Simulation summary

| crystal | system | method | remark | energy per atom referenced to form 1 in space group P63mc [meV atom⁻¹] |
|---|---|---|---|---|
| rock-salt zinc sulfide | - | DFT-LDA | doubtful: it includes the strain energy of another functional's geometry | 273.8 |
| wurtzite silicon carbide | B4-type starting model | DFT-LDA | doubtful: it includes the strain energy of another functional's geometry | 3.41 |